hydroxylated α-Al2O3(0001) surface with 15.3 bridging OH groups per nm², C atom (in a molecule with no bond to the surface; bonded to H and 2 C; one of 3 alike) of intact adsorbed Ir(acac)3, adsorption density 0.73 nm⁻² | r2SCAN ΔSCF on r2SCAN+rVV10 geometries (remark: not checked against measurements) | core-level C 1s binding-energy shift (relative to C bonded to H and 2 C in gaseous Ir(acac)3) -0.49 eV | initial-state part of the C 1s shift (relative to C bonded to H and 2 C in gaseous Ir(acac)3) 0.07 eV | final-state (screening) part of the C 1s shift (relative to C bonded to H and 2 C in gaseous Ir(acac)3) -0.56 eV
Mo(110) with one threefold-site O atom per two top-layer Mo atoms (2×1 periodicity), C atom (in C9H21O3Ti; bonded to H, O and 2 C; one of 3 alike) of reacted Ti(OiPr)4 (split into C9H21O3Ti (on Mo and O) and C3H7O (on Mo)), adsorption density 0.55 nm⁻² | RPBE ΔSCF on r2SCAN+rVV10 geometries (remark: not checked against measurements; other products may be lower) | core-level C 1s binding-energy shift (relative to C bonded to H, O and 2 C in gaseous Ti(OiPr)4, after adding the adsorbate-free surface's work function) -0.68 eV
bare NiSi (010) substrate (Pnma axes, b < a, c), C atom (bonded to 3 H and Al) of intact adsorbed AlMeCl2, adsorption density 0.89 nm⁻² | r2SCAN ΔSCF on r2SCAN+rVV10 geometries (remark: not checked against measurements; the thin slab distorts; the surface is metastable, as it has a lower form; at best metastable, as a reacted form is lower; a charge-transfer final state, so the main line may lie higher) | core-level C 1s binding-energy shift (relative to C bonded to 3 H and Al in gaseous AlMeCl2, after adding the adsorbate-free surface's work function) -2.11 eV | final-state (screening) part of the C 1s shift (relative to C bonded to 3 H and Al in gaseous AlMeCl2, after adding the adsorbate-free surface's work function) -1.66 eV
fully H-covered Si(111) (one terminal H per top Si), C atom (in C5H9O2; bonded to 3 H and C; one of 2 alike) of reacted acetylacetone (enol) (turned into C5H9O2 (with H from the slab, on Si)), adsorption density 0.87 nm⁻² | r2SCAN ΔSCF on r2SCAN+rVV10 geometries (remark: not checked against measurements; other products may be lower) | core-level C 1s binding-energy shift (relative to C bonded to 3 H and C in gaseous Hacac, a mean over 2 such atoms) -1.68 eV | initial-state part of the C 1s shift (relative to C bonded to 3 H and C in gaseous Hacac, a mean over 2 such atoms) -0.24 eV | final-state (screening) part of the C 1s shift (relative to C bonded to 3 H and C in gaseous Hacac, a mean over 2 such atoms) -1.44 eV